According to PBEsol ΔSCF on r2SCAN+rVV10 geometries, a surface Co atom (bonded to 9 Co, and to Cl of the adsorbate; 0.1 Å above the adsorbate-free surface's top heavy atom; one of 10 alike) beside reacted GeCl4 (split into Ge (on Co) and 4 × Cl (on Co)) on bare Co(0001) surface (coverage 1.19 per nm²) (remark: its lab check passed, but had no case like this; its calibration, in a metal, may not carry over; other products may be lower; about the mean of a spin-split line) has a core-level Co 2p3/2 binding energy (from the Fermi level, calibrated to one measured line) of 778.18 eV. According to HSE06 ΔSCF on r2SCAN+rVV10 geometries, a Co atom (bonded to 7 C, and to Si of the surface) of intact adsorbed CoCp(CO)2 on dried a-SiO2 with strained, exposed Si atoms and 1.4 free OH groups per nm² (coverage 0.69 per nm²) (remark: its lab check passed, but had no case like this; one small patch, and a learned potential made the glass; the surface is metastable, as it has a lower form; its calibration, in a metal, may not carry over; at best metastable, as a reacted form is lower; less sure for a transition metal in a compound) has a core-level Co 2p3/2 binding energy (from the vacuum level of the adsorbate-free surface, calibrated to one measured line) of 787.65 eV. At the r2SCAN ΔSCF on r2SCAN+rVV10 geometries level, a Co atom (in C12H10Co2O6; bonded to 6 C and Co) of reacted dicobalt hexacarbonyl tert-butylacetylene (rearranged) on Mo(110), with half a layer of O in threefold hollows (2×1) (coverage 0.55 per nm²) (remark: its lab check passed, but had no case like this; its calibration, in a metal, may not carry over; other products may be lower; less sure for a transition metal in a compound) shows a core-level Co 2p3/2 binding energy (from the Fermi level, calibrated to one measured line) of 780.52 eV. At the RPBE ΔSCF on r2SCAN+rVV10 geometries level, a surface Co atom (bonded to 7 Si, and to Cl and Mo of the adsorbate; 0.4 Å below the adsorbate-free surface's top heavy atom) beside reacted MoOCl4 (split into Cl2MoO (on Co and Si), Cl (on Si) and Cl (on Co and Si)) on bare CoSi2(111), ending in a Si-Co-Si trilayer (coverage 0.91 per nm²) (remark: its lab check passed, but had no case like this; its calibration, in a metal, may not carry over; other products may be lower) shows a core-level Co 2p3/2 binding energy (from the Fermi level, calibrated to one measured line) of 778.49 eV. At the PBEsol ΔSCF on r2SCAN+rVV10 geometries level, a Co atom (in a molecule with no bond to the surface; bonded to 7 C) of intact adsorbed CoCp(CO)2 on non-crystalline InGaZnO4 carrying 6.9 OH per nm² of surface (coverage 0.86 per nm²) (remark: its lab check passed, but had no case like this; one small patch, and a learned potential made the glass; the surface is metastable, as it has a lower form; its calibration, in a metal, may not carry over; less sure for a transition metal in a compound) shows a core-level Co 2p3/2 binding energy (from the vacuum level of the adsorbate-free surface, calibrated to one measured line) of 786.05 eV. According to RPBE ΔSCF on r2SCAN+rVV10 geometries, a Co atom (in C5H5Co; bonded to 5 C, and to 4 Al of the surface) of the adsorbed product of the step Co(C5H5)(CO)* → Co(C5H5)* + CO* (earlier: CoCp(CO)2 dissociates at its bond to CO) on bare Al(111) surface (coverage 0.91 per nm²) (remark: its lab check passed, but had no case like this; its calibration, in a metal, may not carry over; the product may have lower forms; less sure for a transition metal in a compound) has a core-level Co 2p3/2 binding energy (from the Fermi level, calibrated to one measured line) of 778.55 eV. According to r2SCAN ΔSCF on r2SCAN+rVV10 geometries, a Co atom (in C2CoNO3; bonded to N and 2 C, and to O of the surface) of the adsorbed product of the step Co(CO)3(NO) → Co(CO)2(NO)* + CO on hydroxylated monoclinic HfO2(-111), with 2.3 terminal OH and 2.3 bridging OH per nm² (coverage 0.76 per nm²) (remark: its lab check passed, but had no case like this; its calibration, in a metal, may not carry over; the product may have lower forms; less sure, as electrons probably drifted into a level that the hole pulls down; less sure for a transition metal in a compound) has a core-level Co 2p3/2 binding energy (from the vacuum level of the adsorbate-free surface, calibrated to one measured line) of 785.79 eV. According to RPBE ΔSCF on r2SCAN+rVV10 geometries, a Co atom (bonded to 5 C; one of 2 alike) of intact adsorbed dicobalt hexacarbonyl tert-butylacetylene on distorted cubic TaN(100) without adsorbates (coverage 0.65 per nm²) (remark: its lab check passed, but had no case like this; the thin slab distorts; the surface is metastable, as it has a lower form; a lower magnetic state wasn't used; partly dissociated, with a bond stretched by over 18%; the slab is probably too thin, so it may be 0.4 eV off; its calibration, in a metal, may not carry over; less sure for a transition metal in a compound) has a core-level Co 2p3/2 binding energy (from the Fermi level, calibrated to one measured line) of 779.93 eV.